DFT results

When w-Al0.83Sc0.17N:Gd with Gd at 12.5% of cation sites (stress-free, Al34Sc8Gd6N48 SQS supercell, one configuration) is calculated with LDA (remark: the same calculation in r2SCAN+rVV10 missed its lab check), the squared thickness-mode coupling factor k_t² is 17.9 %.